Simulation summary

DFT (r2SCAN) run on stannite-type Cu2FeGeSe4 finished: V/N = 21.6 Å³/atom
DFT (r2SCAN) run on Ta5Ge3B (No. 193), (0001) slab finished: work function φ = 3.72 eV